DFT results

Li2Zr(PO4)2 (#147) was studied in r2SCAN, where its energy separation ΔE to the next valence band equals 0.00 eV. Within r²SCAN+rVV10, C8H16CdCl4N6 (#2) is found to have an energy separation ΔE to the next valence band of 0.00 eV. Cs2USb2S6 (#12) was studied in r²SCAN+rVV10, where its energy separation ΔE to the next valence band equals 0.49 eV. Mg(SH)Cl (P63mc) was studied in r²SCAN+rVV10, where its energy separation ΔE to the next valence band equals 0.00 eV. RbAuI2Br2 (#14) was studied in r²SCAN+rVV10, where its energy separation ΔE to the next valence band equals 0.00 eV. RbAs4O6At (#191) was studied in r²SCAN+rVV10, where its energy separation ΔE to the next valence band equals 1.34 eV. Within r²SCAN+rVV10, Cs2PtTeSe (#44) is found to have an energy separation ΔE to the next valence band of 0.55 eV. Within r2SCAN, LaPrCu2O2S2 (P4mm) is found to have an energy separation ΔE to the next valence band of 0.00 eV. Sr2Nb2O7 (#12) was studied in r2SCAN, where its energy separation ΔE to the next valence band equals 0.20 eV. KBi3O4Cl2 (Amm2) was studied in r2SCAN, where its energy separation ΔE to the next valence band equals 0.03 eV. Lu3TaO7 (#63) was studied in r2SCAN, where its energy separation ΔE to the next valence band equals 0.07 eV. C15H11N3O6 (#2) was studied in r²SCAN+rVV10, where its energy separation ΔE to the next valence band equals 0.09 eV. ZnHfO3 (#167) was studied in r2SCAN, where its energy separation ΔE to the next valence band equals 0.00 eV. Within r2SCAN, SrCa2Ti2O7 (#136) is found to have an energy separation ΔE to the next valence band of 0.00 eV. LiRa4Sb3O12 (#229) was studied in r2SCAN, where its energy separation ΔE to the next valence band equals 0.00 eV. 4H-PbI2 was studied in r²SCAN+rVV10, where its energy separation ΔE to the next valence band equals 0.31 eV. Within r²SCAN+rVV10, Cs2Ce2MgSe6 (#12) is found to have an energy separation ΔE to the next valence band of 0.00 eV. C15H11NO2S (#2) was studied in r²SCAN+rVV10, where its energy separation ΔE to the next valence band equals 0.08 eV. Within r²SCAN+rVV10, Cu3NbTe3Se (#160) is found to have an energy separation ΔE to the next valence band of 0.13 eV. Within r²SCAN+rVV10, K2PmScSe4 (#10) is found to have an energy separation ΔE to the next valence band of 0.00 eV. Within r²SCAN+rVV10, NaSrP (#189) is found to have an energy separation ΔE to the next valence band of 0.14 eV. Within r2SCAN, Na7O2BrCl2 (#139) is found to have an energy separation ΔE to the next valence band of 0.00 eV. Within r²SCAN+rVV10, Na2HgZrSe4 (#10) is found to have an energy separation ΔE to the next valence band of 0.77 eV. Bi3AlS6 (#36) was studied in r²SCAN+rVV10, where its energy separation ΔE to the next valence band equals 0.00 eV. LaTe2O5Br (#139) was studied in r²SCAN+rVV10, where its energy separation ΔE to the next valence band equals 0.01 eV. K2Li3F5 (Amm2) was studied in r2SCAN, where its energy separation ΔE to the next valence band equals 0.00 eV. Ba(NH3)(BH4)2 (#62) was studied in r2SCAN, where its energy separation ΔE to the next valence band equals 0.00 eV. NaAcF4 (P4/mmm) was studied in r2SCAN, where its energy separation ΔE to the next valence band equals 0.04 eV. Within r2SCAN, KCuZnS2 (#67) is found to have an energy separation ΔE to the next valence band of 0.34 eV. Tl2HgSnTe4 (#121) was studied in r²SCAN+rVV10, where its energy separation ΔE to the next valence band equals 0.60 eV. Within r²SCAN+rVV10, CaAg2(CO3)2 (#147) is found to have an energy separation ΔE to the next valence band of 0.02 eV. Within r2SCAN, K4GeO4 (#2) is found to have an energy separation ΔE to the next valence band of 0.01 eV.